SrCaGa2Si2 (P63/mmc) was studied in DFT (r2SCAN), where its worst-axis resistivity scaling figure of merit ρ_0 × λ equals 38.1 ×10⁻¹⁶ Ω m².
Within DFT (r2SCAN), La₄Ag₃Au (Pmm2) is found to have a worst-axis resistivity scaling figure of merit ρ_0 × λ of 21.9 ×10⁻¹⁶ Ω m².
Within DFT (r2SCAN), Mg₂NiIr₃Ge₄ (P4̄m2) is found to have a worst-axis resistivity scaling figure of merit ρ_0 × λ of 32.7 ×10⁻¹⁶ Ω m².
Within DFT (r2SCAN), VWAs₄ (Cm) is found to have a worst-axis resistivity scaling figure of merit ρ_0 × λ of 51.0 ×10⁻¹⁶ Ω m² and a spin polarization P of the electric current of 5 %.
Rh₅In₄Sn (P4/mmm) was studied in DFT (r2SCAN), where its worst-axis resistivity scaling figure of merit ρ_0 × λ equals 17.2 ×10⁻¹⁶ Ω m².
Within DFT (r2SCAN), Sc₅Mg₄Hf (P4/mmm) is found to have a worst-axis resistivity scaling figure of merit ρ_0 × λ of 62.8 ×10⁻¹⁶ Ω m².
Ca₂PdAu₃ (Pmm2) was studied in DFT (r2SCAN), where its worst-axis resistivity scaling figure of merit ρ_0 × λ equals 22.7 ×10⁻¹⁶ Ω m².
HfNbRh₆ (P4/mmm) was studied in DFT (r2SCAN), where its worst-axis resistivity scaling figure of merit ρ_0 × λ equals 11.0 ×10⁻¹⁶ Ω m².
CaLaAuSi3 (Fmmm) was studied in DFT (r2SCAN), where its worst-axis resistivity scaling figure of merit ρ_0 × λ equals 34.4 ×10⁻¹⁶ Ω m².
Ba₂Pd₇In₁₂ (P6̄) was studied in DFT (r2SCAN), where its worst-axis resistivity scaling figure of merit ρ_0 × λ equals 45.8 ×10⁻¹⁶ Ω m².
Within DFT (r2SCAN), Ba4Mg3Au (P4/mmm) is found to have a worst-axis resistivity scaling figure of merit ρ_0 × λ of 19.9 ×10⁻¹⁶ Ω m².
KRh₂As₂ (I4/mmm) was studied in DFT (r2SCAN), where its worst-axis resistivity scaling figure of merit ρ_0 × λ equals 149 ×10⁻¹⁶ Ω m².